Relaxed structures from a DFT study of a Si dangling bond (backed by two C and one O) near the interface of SiO2 on 3C-SiC(001)

They can include metastable forms and reference structures, such as a clean host or a free molecule. Learned potentials proposed many of the starting structures, and made any amorphous part.

A reaction's end (C78FH4O73Si115, net moment 1 μB), relaxed in r2SCAN:
271
Lattice="11.1075 0 0 0 11.1075 0 -0.1106 0.0159 25.7535" pbc="T T T"
O 9.467 8.013 0.001
O 4.942 9.22 0.006
Si 0.574 4.399 0.481
Si 7.896 4.91 0.542
Si 3.508 5.733 0.471
Si 5.774 7.952 0.59
Si 8.611 9.271 0.585
Si 6.667 1.022 0.743
Si 2.717 1.587 0.66
Si 1.488 8.885 0.743
Si 10.991 0.127 0.803
Si 9.387 2.46 0.805
Si 5.161 3.38 0.816
Si 10.235 6.873 0.82
Si 4.192 10.316 0.886
C 2.074 5.085 1.546
C 4.609 6.862 1.595
C 6.475 4.318 1.722
C 7.202 8.59 1.658
C 1.268 0.961 1.751
C 8.045 1.702 1.836
C 3.827 2.547 1.814
C 10.646 3.449 1.754
C 8.923 5.957 1.753
C 0.403 7.78 1.797
C 9.71 10.284 1.766
C 5.503 0.067 1.867
C 2.871 9.468 1.853
Si 0.416 2.214 2.849
Si 2.922 3.861 2.783
Si 5.531 5.607 2.751
Si 1.271 6.424 2.764
Si 8.034 7.272 2.785
Si 3.756 8.117 2.801
Si 6.379 9.857 2.846
Si 8.881 0.428 2.888
Si 4.658 1.32 2.942
Si 7.252 3.035 2.884
Si 9.788 4.714 2.86
Si 10.601 9.02 2.877
Si 2.068 10.764 2.908
C 10.213 1.32 3.922
C 1.674 3.049 3.944
C 4.227 4.744 3.858
C 11.086 5.588 3.898
C 6.768 6.452 3.898
C 2.517 7.259 3.904
C 9.317 8.131 3.913
C 5.067 8.98 3.896
C 3.36 0.474 3.993
C 5.949 2.194 3.972
C 8.52 3.88 3.966
C 0.777 9.886 3.954
C 7.628 10.687 3.976
Si 11.047 0.05 5.036
Si 6.787 0.885 5.042
Si 2.511 1.765 5.048
Si 9.365 2.594 5.032
Si 5.071 3.477 5.009
Si 0.815 4.319 5.019
Si 7.638 5.174 5.008
Si 3.377 6.003 4.992
Si 10.206 6.863 4.993
Si 5.92 7.718 5.004
Si 1.653 8.568 4.996
Si 8.485 9.409 5.033
Si 4.22 10.268 5.02
C 5.498 0.024 6.117
C 1.226 0.902 6.125
C 8.078 1.737 6.111
C 3.797 2.616 6.117
C 10.643 3.458 6.119
C 6.354 4.325 6.096
C 2.095 5.165 6.103
C 8.925 6.018 6.101
C 4.64 6.868 6.094
C 0.374 7.72 6.087
C 7.202 8.562 6.116
C 2.93 9.423 6.1
C 9.773 10.279 6.107
Si 8.926 0.452 7.193
Si 4.646 1.317 7.198
Si 0.378 2.176 7.216
Si 7.213 3.03 7.176
Si 2.938 3.889 7.202
Si 9.777 4.738 7.199
Si 5.494 5.595 7.185
Si 1.231 6.447 7.185
Si 8.071 7.293 7.203
Si 3.781 8.146 7.189
Si 10.637 9.003 7.186
Si 6.358 9.851 7.204
Si 2.076 10.715 7.199
C 3.353 0.467 8.295
C 10.2 1.3 8.288
C 5.942 2.175 8.266
C 1.659 3.039 8.306
C 8.491 3.869 8.277
C 4.214 4.747 8.278
C 11.064 5.598 8.29
C 6.774 6.433 8.277
C 2.493 7.309 8.28
C 9.371 8.153 8.286
C 5.061 9.002 8.285
C 0.795 9.858 8.289
C 7.658 10.704 8.28
Si 6.811 0.89 9.344
Si 5.081 3.461 9.347
Si 11.043 0.021 9.391
Si 2.507 1.758 9.394
Si 9.342 2.576 9.365
Si 0.802 4.321 9.392
Si 7.623 5.147 9.356
Si 3.341 6.029 9.358
Si 10.224 6.882 9.388
Si 5.92 7.715 9.36
Si 1.639 8.583 9.389
Si 8.528 9.434 9.379
Si 4.205 10.286 9.375
C 5.524 0.051 10.397
C 8.917 6.004 10.408
C 4.61 6.867 10.439
C 7.24 8.559 10.41
C 1.196 0.889 10.473
C 8.089 1.71 10.471
C 3.816 2.64 10.453
C 10.614 3.431 10.45
C 6.348 4.28 10.459
C 2.071 5.212 10.482
C 0.387 7.755 10.531
C 2.901 9.431 10.486
C 9.794 10.278 10.533
Si 6.386 9.861 11.434
Si 4.692 1.332 11.487
Si 7.222 2.972 11.543
Si 2.955 3.95 11.536
Si 9.726 4.713 11.481
Si 5.468 5.59 11.508
Si 8.085 7.269 11.497
Si 8.936 0.452 11.634
Si 0.348 2.163 11.566
Si 1.222 6.477 11.64
Si 3.764 8.133 11.557
Si 2.053 10.741 11.566
Si 10.644 9.011 11.682
C 3.395 0.515 12.513
C 6.766 6.439 12.515
C 5.104 9.039 12.467
C 1.69 3.049 12.554
C 8.457 3.868 12.598
C 10.968 5.565 12.572
C 7.626 10.641 12.607
C 5.981 2.112 12.677
C 4.211 4.785 12.688
C 9.342 8.063 12.702
C 10.171 1.347 12.819
C 2.507 7.296 12.845
C 0.802 9.936 12.822
Si 0.695 4.244 13.51
Si 5.998 7.802 13.505
Si 4.25 10.316 13.489
Si 2.666 1.842 13.594
Si 7.473 5.101 13.597
Si 6.639 0.641 13.721
Si 5.084 3.449 13.655
Si 8.372 9.303 13.721
Si 9.387 2.804 13.82
Si 9.931 6.594 13.756
Si 1.871 8.783 13.867
Si 0.192 0.286 13.954
Si 3.647 6.14 13.956
O 3.855 2.64 14.421
O 10.717 3.515 14.423
O 6.277 4.305 14.422
O 8.617 5.87 14.439
O 4.882 7.116 14.389
O 7.106 8.535 14.439
O 3.183 9.576 14.41
O 5.331 11.06 14.405
O 1.541 1.086 14.465
F 1.645 4.969 14.528
H 9.239 9.794 14.778
O 7.535 0.617 15.068
O 10.798 6.676 15.093
O 8.526 2.815 15.215
O 1.218 8.601 15.33
O 10.667 0.075 15.451
O 3.516 5.689 15.533
Si 7.897 1.689 16.206
Si 0.482 7.493 16.212
H 3.437 0.172 16.829
Si 10.583 0.778 16.92
O 0.262 2.189 16.934
Si 2.755 5.547 16.937
H 5.927 9.588 16.944
O 6.58 2.065 17.049
O 2.218 4.027 17.013
O 1.496 6.565 17.04
O 9.017 1.105 17.191
O 10.556 8.187 17.2
Si 1.214 3.101 17.857
O 5.979 9.579 17.903
O 5.708 4.284 17.961
O -0.022 10.928 18.117
O 3.712 5.902 18.198
O 6.135 6.921 18.196
Si 6.084 2.781 18.417
O 8.292 8.359 18.384
Si 9.806 7.895 18.591
O 2.13 2.03 18.654
Si 5.246 5.665 18.661
Si 6.711 8.359 18.667
O 0.33 4.095 18.786
O 9.834 6.3 18.898
O 4.795 2.045 19.117
O 7.368 2.837 19.403
Si 10.628 10.488 19.612
Si 10.575 5.103 19.701
O 10.55 8.855 19.689
Si 3.296 2.19 19.752
O 9.124 11.02 19.858
O 5.485 5.491 20.249
O 3.135 3.683 20.331
O 6.49 8.592 20.259
O 9.488 4.156 20.439
O 0.472 0.095 20.708
Si 8.194 3.228 20.74
O 0.431 5.926 20.712
O 2.08 8.241 20.848
O 6.684 0.048 20.867
O 2.89 1.204 20.976
O 4.328 9.762 21.097
Si 8.271 0.296 21.165
Si 5.932 9.752 21.243
Si 1.57 6.795 21.425
O 8.584 1.85 21.5
O 2.931 5.928 21.478
O 7.23 4.059 21.713
Si 5.937 5.004 21.718
Si 1.606 0.569 21.764
Si 3.215 4.382 21.78
Si 3.038 9.144 21.839
O 4.701 4.188 22.371
O 8.731 10.407 22.385
O 2.164 10.345 22.475
O 6.288 6.273 22.613
O 2.121 3.85 22.817
O 6.342 9.499 22.8
O 1.009 1.562 22.923
O 1.142 7.044 22.982
O 3.49 8.196 23.074
O 8.216 7.821 23.316
Si 7.878 9.412 23.348
Si 1.46 2.828 23.854
Si 7.119 6.76 23.885
Si 2.395 7.39 23.953
O 2.977 6.102 24.692
O 0.385 3.6 24.796
O 7.721 5.607 24.821
O 6.074 7.389 24.919
O 8.092 9.898 24.878
O 2.477 2.431 25.036
O 1.993 8.253 25.207
H 7.043 0.255 25.4
O 3.329 0.308 25.738
O 10.058 1.291 25.725
O 5.768 2.243 25.704
O 8.509 3.582 25.694
O 4.346 4.532 25.707
O 10.885 5.791 25.679
O 0.528 10.092 25.736

A reaction's end (C78FH4O73Si115, net moment 1 μB), relaxed in r2SCAN:
271
Lattice="11.1075 0 0 0 11.1075 0 -0.1106 0.0159 25.7535" pbc="T T T"
O 9.475 7.994 0.007
O 4.953 9.201 0.01
Si 0.578 4.375 0.495
Si 7.899 4.89 0.546
Si 3.504 5.707 0.485
Si 5.776 7.926 0.592
Si 8.612 9.247 0.595
Si 2.723 1.569 0.66
Si 1.499 8.867 0.749
Si 10.995 0.106 0.812
Si 6.675 1.006 0.751
Si 9.392 2.44 0.815
Si 5.166 3.364 0.824
Si 10.241 6.852 0.827
Si 4.2 10.296 0.892
C 2.077 5.059 1.561
C 4.609 6.841 1.601
C 6.481 4.299 1.731
C 7.205 8.562 1.664
C 1.274 0.942 1.756
C 8.051 1.684 1.846
C 3.832 2.527 1.819
C 10.65 3.427 1.766
C 8.929 5.936 1.758
C 0.414 7.758 1.802
C 9.714 10.262 1.774
C 5.512 0.047 1.873
C 2.88 9.449 1.861
Si 2.927 3.838 2.797
Si 5.536 5.586 2.761
Si 1.277 6.402 2.776
Si 8.04 7.249 2.795
Si 3.762 8.096 2.811
Si 8.886 0.407 2.898
Si 4.665 1.299 2.949
Si 0.422 2.192 2.86
Si 7.258 3.016 2.895
Si 9.793 4.693 2.871
Si 10.608 8.998 2.885
Si 6.385 9.834 2.853
Si 2.076 10.745 2.916
C 10.219 1.298 3.932
C 4.234 4.722 3.87
C -0.016 5.567 3.909
C 6.774 6.43 3.909
C 2.524 7.238 3.915
C 9.324 8.109 3.921
C 5.074 8.959 3.906
C 3.367 0.453 4.002
C 5.955 2.173 3.982
C 1.68 3.026 3.957
C 8.526 3.86 3.977
C 0.784 9.865 3.962
C 7.635 10.664 3.985
Si 11.054 0.029 5.048
Si 9.372 2.572 5.044
Si 5.08 3.456 5.022
Si 0.821 4.297 5.032
Si 7.645 5.152 5.022
Si 3.384 5.981 5.005
Si 10.212 6.842 5.006
Si 5.928 7.697 5.016
Si 1.66 8.546 5.008
Si 8.492 9.387 5.044
Si 4.227 10.247 5.032
Si 6.794 0.863 5.053
Si 2.519 1.743 5.06
C 1.233 0.88 6.136
C 8.086 1.714 6.124
C 3.807 2.594 6.13
C 10.649 3.436 6.131
C 6.363 4.301 6.111
C 2.102 5.144 6.116
C 8.932 5.997 6.114
C 4.649 6.845 6.107
C 0.38 7.7 6.1
C 7.21 8.541 6.127
C 2.938 9.401 6.111
C 9.779 10.258 6.119
C 5.507 11.109 6.128
Si 8.934 0.43 7.21
Si 4.657 1.295 7.212
Si 0.385 2.154 7.23
Si 7.225 3.006 7.194
Si 2.947 3.867 7.215
Si 9.785 4.716 7.215
Si 5.505 5.573 7.2
Si 1.237 6.426 7.199
Si 8.078 7.272 7.217
Si 3.79 8.125 7.202
Si 10.642 8.983 7.202
Si 6.367 9.83 7.218
Si 2.084 10.694 7.211
C 3.363 0.445 8.305
C 10.208 1.28 8.304
C 5.955 2.148 8.284
C 1.668 3.017 8.316
C 8.502 3.847 8.296
C 4.226 4.723 8.292
C 11.069 5.578 8.305
C 6.786 6.41 8.293
C 2.5 7.289 8.293
C 9.374 8.134 8.302
C 5.072 8.979 8.298
C 0.8 9.84 8.302
C 7.666 10.681 8.299
Si 6.822 0.863 9.371
Si 2.515 1.734 9.404
Si 9.356 2.555 9.389
Si 5.096 3.435 9.363
Si 0.81 4.299 9.404
Si 7.639 5.125 9.377
Si 3.351 6.006 9.369
Si 10.225 6.864 9.405
Si 5.932 7.692 9.375
Si 1.643 8.566 9.399
Si 8.533 9.413 9.403
Si 4.215 10.265 9.386
Si 11.051 11.11 9.411
C 5.533 0.017 10.423
C 8.928 5.983 10.438
C 4.621 6.846 10.449
C 7.248 8.531 10.438
C 1.206 0.875 10.489
C 8.103 1.687 10.498
C 3.828 2.609 10.458
C 10.63 3.412 10.47
C 6.365 4.255 10.478
C 2.08 5.189 10.489
C 0.384 7.742 10.537
C 2.909 9.418 10.49
C 9.8 10.262 10.559
Si 4.701 1.306 11.502
Si 2.966 3.916 11.537
Si 9.757 4.692 11.514
Si 5.48 5.565 11.518
Si 8.088 7.242 11.535
Si 6.389 9.821 11.471
Si 0.37 2.158 11.599
Si 7.246 2.953 11.572
Si 1.22 6.463 11.632
Si 3.768 8.119 11.551
Si 2.062 10.726 11.577
Si 8.948 0.434 11.671
Si 10.645 8.994 11.705
C 3.407 0.486 12.534
C 5.098 8.988 12.509
C 1.722 3.024 12.574
C 8.489 3.849 12.632
C 11.002 5.556 12.591
C 6.763 6.407 12.552
C 7.629 10.609 12.639
C 5.987 2.092 12.688
C 4.215 4.756 12.677
C 9.349 8.044 12.745
C 10.202 1.345 12.849
C 2.497 7.303 12.802
C 0.808 9.927 12.833
Si 4.25 10.284 13.515
Si 2.685 1.821 13.614
Si 0.845 4.308 13.601
Si 7.495 5.074 13.629
Si 5.951 7.727 13.567
Si 6.637 0.624 13.735
Si 5.094 3.429 13.664
Si 9.961 6.559 13.771
Si 8.344 9.261 13.771
Si 9.472 2.823 13.857
Si 3.557 6.116 13.855
Si 1.867 8.769 13.866
Si 0.21 0.279 13.977
O 3.873 2.623 14.446
O 6.288 4.273 14.442
O 4.827 6.985 14.443
O 3.18 9.54 14.438
O 5.333 11.033 14.425
O 1.565 1.067 14.497
O 10.803 3.55 14.462
O 8.638 5.859 14.462
O 7.069 8.482 14.479
H 9.186 9.746 14.852
O 7.538 0.626 15.068
O 10.875 6.561 15.101
O 8.602 2.788 15.237
O 2.992 5.661 15.31
O 1.178 8.582 15.316
O 10.67 0.062 15.469
Si 7.903 1.693 16.209
Si 0.44 7.491 16.213
Si 10.542 0.751 16.941
Si 2.606 5.562 16.877
H 5.907 9.573 16.946
O 6.556 2.055 17.013
O 0.172 2.187 16.994
O 2.069 4.049 16.99
O 10.441 8.186 17.124
O 8.971 1.038 17.211
O 1.412 6.625 17.159
F 8.416 4.567 17.343
H 8.786 5.338 17.729
Si 1.142 3.095 17.891
O 5.897 9.519 17.905
O 5.607 4.208 18.005
O 3.717 5.909 17.998
O -0.039 10.903 18.135
O 6.138 6.859 18.182
Si 6.041 2.71 18.4
O 8.238 8.344 18.381
Si 9.755 7.895 18.549
O 2.105 2.031 18.634
Si 5.192 5.631 18.621
Si 6.655 8.316 18.664
O 9.78 6.269 18.815
O 0.318 4.084 18.888
O 4.758 1.937 19.081
O 7.311 2.728 19.398
Si 10.607 10.454 19.623
Si 3.277 2.133 19.734
Si 10.496 5.098 19.725
O 10.522 8.813 19.654
O 9.107 10.986 19.881
O 5.362 5.529 20.232
O 3.173 3.625 20.326
O 6.443 8.542 20.257
O 9.37 4.173 20.421
O 0.451 0.023 20.739
Si 8.108 3.192 20.721
O 0.247 6.005 20.75
O 2.001 8.242 20.872
O 6.66 11.108 20.868
O 2.847 1.155 20.956
O 4.3 9.714 21.102
Si 8.241 0.275 21.177
Si 5.905 9.707 21.248
O 2.777 5.879 21.375
Si 1.461 6.801 21.438
O 8.539 1.836 21.503
O 7.097 4.013 21.651
Si 5.861 5.03 21.689
Si 1.587 0.523 21.783
Si 3.148 4.369 21.753
Si 3.009 9.105 21.849
O 4.617 4.284 22.402
O 8.703 10.398 22.405
O 2.168 10.317 22.511
O 6.316 6.271 22.579
O 2.064 3.813 22.788
O 6.324 9.456 22.803
O 0.994 1.52 22.939
O 1.1 7.02 23.014
O 3.469 8.116 23.05
O 8.216 7.803 23.328
Si 7.86 9.39 23.361
Si 1.447 2.796 23.86
Si 7.115 6.736 23.882
Si 2.372 7.352 23.966
O 2.929 6.058 24.711
O 0.385 3.571 24.813
O 7.716 5.581 24.819
O 6.059 7.353 24.915
O 8.071 9.869 24.892
O 2.484 2.407 25.028
O 2.026 8.258 25.207
H 7.059 0.251 25.404
O 3.337 0.288 25.744
O 10.061 1.269 25.735
O 5.773 2.226 25.712
O 8.516 3.563 25.701
O 4.352 4.516 25.713
O 10.892 5.769 25.688
O 0.532 10.07 25.744

A reaction's end (C78FH4O73Si115, net moment 1 μB), relaxed in r2SCAN:
271
Lattice="11.1075 0 0 0 11.1075 0 -0.1106 0.0159 25.7535" pbc="T T T"
O 9.467 7.992 0.008
O 4.942 9.199 0.014
Si 0.574 4.378 0.488
Si 7.895 4.888 0.549
Si 3.509 5.712 0.479
Si 5.774 7.931 0.599
Si 8.609 9.25 0.591
Si 2.717 1.566 0.667
Si 10.99 0.106 0.811
Si 6.668 1.001 0.751
Si 9.387 2.439 0.813
Si 5.161 3.359 0.824
Si 10.234 6.852 0.827
Si 1.488 8.865 0.751
Si 4.191 10.295 0.894
C 2.074 5.064 1.553
C 4.609 6.841 1.603
C 6.475 4.297 1.73
C 7.201 8.569 1.665
C 1.268 0.94 1.758
C 8.045 1.681 1.844
C 3.827 2.526 1.822
C 10.646 3.428 1.761
C 8.923 5.936 1.76
C 0.403 7.759 1.805
C 9.709 10.263 1.773
C 5.503 0.046 1.874
C 2.871 9.448 1.861
Si 2.921 3.841 2.791
Si 5.531 5.586 2.759
Si 1.271 6.403 2.771
Si 8.034 7.251 2.792
Si 3.756 8.096 2.808
Si 8.88 0.407 2.895
Si 4.658 1.299 2.949
Si 0.416 2.193 2.856
Si 7.252 3.015 2.892
Si 9.788 4.693 2.867
Si 10.6 8.999 2.884
Si 6.379 9.836 2.853
Si 2.068 10.744 2.915
C 10.213 1.299 3.929
C 4.226 4.723 3.866
C 11.086 5.568 3.905
C 6.768 6.431 3.906
C 2.517 7.238 3.912
C 9.317 8.11 3.92
C 5.067 8.959 3.904
C 3.359 0.453 4
C 5.948 2.173 3.98
C 1.673 3.028 3.952
C 8.52 3.859 3.973
C 0.776 9.865 3.961
C 7.628 10.666 3.984
Si 11.047 0.03 5.043
Si 6.786 0.864 5.049
Si 9.365 2.573 5.039
Si 5.071 3.457 5.016
Si 0.814 4.298 5.026
Si 7.638 5.153 5.016
Si 3.376 5.982 4.999
Si 10.205 6.842 5
Si 5.92 7.697 5.011
Si 1.653 8.547 5.003
Si 8.485 9.388 5.041
Si 4.219 10.247 5.027
Si 2.511 1.744 5.055
C 1.225 0.881 6.132
C 8.077 1.716 6.118
C 3.797 2.595 6.125
C 10.642 3.437 6.126
C 6.353 4.304 6.103
C 2.095 5.144 6.11
C 8.925 5.997 6.108
C 4.64 6.847 6.101
C 0.373 7.7 6.094
C 7.202 8.541 6.123
C 2.93 9.402 6.107
C 9.772 10.258 6.114
C 5.497 11.11 6.124
Si 8.926 0.431 7.2
Si 4.646 1.296 7.205
Si 0.378 2.155 7.223
Si 7.213 3.009 7.183
Si 2.938 3.868 7.209
Si 9.777 4.717 7.206
Si 5.494 5.575 7.192
Si 1.231 6.426 7.192
Si 8.071 7.272 7.21
Si 3.781 8.125 7.196
Si 10.636 8.982 7.194
Si 6.357 9.83 7.211
Si 2.076 10.694 7.206
C 3.352 0.446 8.303
C 10.2 1.279 8.295
C 5.941 2.154 8.273
C 1.659 3.018 8.312
C 8.49 3.849 8.284
C 4.214 4.726 8.285
C 11.064 5.577 8.297
C 6.773 6.413 8.284
C 2.492 7.289 8.287
C 9.37 8.132 8.293
C 5.06 8.981 8.292
C 0.795 9.837 8.296
C 7.658 10.683 8.287
Si 6.811 0.869 9.351
Si 2.507 1.737 9.401
Si 9.342 2.555 9.372
Si 5.08 3.44 9.354
Si 0.802 4.3 9.398
Si 7.623 5.126 9.363
Si 3.341 6.008 9.365
Si 10.224 6.862 9.395
Si 5.919 7.694 9.367
Si 1.638 8.562 9.396
Si 8.527 9.413 9.386
Si 4.205 10.264 9.382
Si 11.043 11.107 9.398
C 5.524 0.03 10.404
C 8.917 5.984 10.414
C 4.609 6.846 10.446
C 7.24 8.539 10.418
C 1.196 0.868 10.479
C 8.088 1.689 10.478
C 3.815 2.619 10.461
C 10.614 3.41 10.457
C 6.347 4.259 10.466
C 2.07 5.191 10.489
C 0.386 7.733 10.538
C 2.9 9.41 10.493
C 9.793 10.256 10.54
Si 6.385 9.84 11.442
Si 4.692 1.311 11.495
Si 7.221 2.951 11.549
Si 2.954 3.929 11.544
Si 9.726 4.693 11.487
Si 5.467 5.569 11.515
Si 8.084 7.248 11.504
Si 8.935 0.43 11.64
Si 0.348 2.142 11.572
Si 1.222 6.455 11.648
Si 3.763 8.111 11.564
Si 2.052 10.72 11.572
Si 10.643 8.989 11.689
C 3.393 0.493 12.519
C 6.765 6.418 12.522
C 5.103 9.018 12.475
C 1.689 3.028 12.562
C 8.456 3.848 12.601
C 10.968 5.544 12.58
C 7.625 10.62 12.616
C 5.981 2.09 12.686
C 4.21 4.764 12.695
C 9.342 8.041 12.71
C 10.171 1.325 12.823
C 0.801 9.916 12.828
C 2.506 7.275 12.852
Si 0.692 4.222 13.518
Si 5.997 7.781 13.512
Si 4.247 10.295 13.497
Si 2.665 1.82 13.601
Si 7.472 5.079 13.603
Si 6.638 0.618 13.733
Si 5.083 3.427 13.662
Si 8.372 9.282 13.729
Si 9.385 2.78 13.818
Si 9.929 6.572 13.764
Si 1.87 8.762 13.873
Si 0.191 0.266 13.96
Si 3.647 6.119 13.963
O 3.854 2.618 14.428
O 10.711 3.492 14.429
O 6.275 4.285 14.429
O 8.615 5.847 14.446
O 4.881 7.095 14.396
O 7.106 8.514 14.447
O 3.18 9.556 14.419
O 5.326 11.04 14.413
O 1.541 1.064 14.472
F 1.639 4.944 14.541
H 9.24 9.771 14.786
O 7.528 0.584 15.085
O 10.793 6.652 15.105
O 8.514 2.782 15.205
O 1.212 8.579 15.334
O 10.664 0.058 15.457
O 3.515 5.667 15.538
Si 7.893 1.666 16.213
Si 0.48 7.472 16.22
Si 10.582 0.763 16.926
O 0.262 2.174 16.939
Si 2.756 5.528 16.944
H 5.947 9.565 16.943
O 2.22 4.007 17.023
O 1.497 6.545 17.047
O 6.577 2.042 17.057
O 9.016 1.091 17.198
O 10.559 8.167 17.21
H 8.659 4.468 17.259
Si 1.216 3.081 17.865
O 5.982 9.553 17.903
O 5.703 4.26 17.97
O -0.024 10.913 18.124
O 3.715 5.886 18.203
O 6.142 6.896 18.202
Si 6.081 2.758 18.426
O 8.295 8.338 18.394
Si 9.81 7.879 18.603
O 2.131 2.005 18.656
Si 5.247 5.644 18.668
Si 6.713 8.336 18.672
O 0.334 4.074 18.796
O 9.842 6.287 18.918
O 4.792 2.021 19.124
O 7.36 2.81 19.417
Si 10.626 10.475 19.619
Si 10.577 5.079 19.712
O 10.551 8.842 19.699
Si 3.293 2.168 19.758
O 9.12 11.004 19.865
O 3.131 3.662 20.336
O 5.484 5.471 20.256
O 6.486 8.571 20.264
O 9.487 4.131 20.445
O 0.468 0.083 20.715
Si 8.193 3.206 20.75
O 0.433 5.896 20.727
O 6.681 0.026 20.874
O 2.079 8.216 20.856
O 2.888 1.185 20.984
O 4.325 9.741 21.103
Si 8.268 0.276 21.173
Si 5.928 9.73 21.249
Si 1.571 6.77 21.436
O 8.58 1.829 21.512
O 2.934 5.906 21.488
O 7.234 4.044 21.721
Si 5.936 4.982 21.725
Si 1.604 0.55 21.772
Si 3.215 4.358 21.785
Si 3.035 9.122 21.845
O 4.702 4.16 22.373
O 8.728 10.384 22.39
O 2.159 10.323 22.479
O 6.28 6.252 22.623
O 2.122 3.827 22.825
O 6.339 9.475 22.806
O 1.008 1.541 22.933
O 1.143 7.022 22.992
O 3.489 8.177 23.082
O 8.213 7.798 23.321
Si 7.875 9.389 23.354
Si 1.46 2.807 23.862
Si 7.115 6.738 23.892
Si 2.396 7.369 23.962
O 2.979 6.082 24.7
O 0.385 3.58 24.803
O 7.719 5.585 24.828
O 6.073 7.368 24.928
O 8.089 9.875 24.884
O 2.476 2.411 25.045
O 1.993 8.231 25.216
H 7.045 0.235 25.408
O 3.328 0.287 25.746
O 10.057 1.27 25.733
O 5.767 2.221 25.712
O 8.508 3.561 25.701
O 4.346 4.51 25.715
O 10.885 5.771 25.687
O 0.528 10.071 25.744
